| crystal | space group | system | theory | remark | result |
|---|---|---|---|---|---|
| 4H-SiC | P63mc | As on Si's site next to interstitial N, in its lowest form at each charge | DD-r2SCAN | not checked against measurements | V_rel (q = +1, E_F = VBM) 13.2 Å³; V_rel (q = +1, E_F = CBM) 13.6 Å³; change in formation energy per unit tensile biaxial strain in the (001) plane for charge state +1 with the Fermi level at the valence band maximum -417 meV/%; rate of change of the formation energy with uniaxial-stress tensile strain along [100], q = +1, Fermi energy at the valence band edge, lowest value over orientations -225 meV/%; strain coefficient of the formation energy (tension positive) for uniaxial loading along [100] with free lateral relaxation, most positive over orientations, charge +1, Fermi level at E_V -50 meV/% |
| GaAs | - | Te_As-As_Ga, in its lowest form at each charge | r²SCAN | - | defect relaxation volume for q = 0 19.5 Å³; formation energy sensitivity to equibiaxial tensile strain in the (001) plane for the defect with charge 0, ∂E_form/∂ε -101 meV/%; strain derivative of the defect formation energy for uniaxial stress along [110] (tensile strain positive), charge state 0, minimum over defect orientations -51 meV/%; maximum ∂E_form/∂ε over orientations, uniaxial tension along [110] with lateral relaxation, charge state 0 -48 meV/% |
| alpha-Al2O3 | R-3c | Y on Al's site next to a vacancy of O, in its lowest form at each charge | HSE06 | not checked against measurements | V_rel (q = +1, E_F = VBM) 9.6 Å³; V_rel (q = +1, E_F = CBM) 17.8 Å³ |
| GaN | - | S_N-Li_Ga, in its lowest form at each charge | r²SCAN | not checked against measurements | V_rel (q = -1, E_F = VBM) 10.7 Å³; V_rel (q = -1, E_F = CBM) 5.0 Å³; change in formation energy per unit tensile biaxial strain in the (001) plane for charge state -1 with the Fermi level at the valence band maximum -167 meV/%; rate of change of the formation energy with uniaxial-stress tensile strain along [100], q = -1, Fermi energy at the valence band edge, lowest value over orientations -63 meV/%; strain coefficient of the formation energy (tension positive) for uniaxial loading along [100] with free lateral relaxation, most positive over orientations, charge -1, Fermi level at E_V -53 meV/% |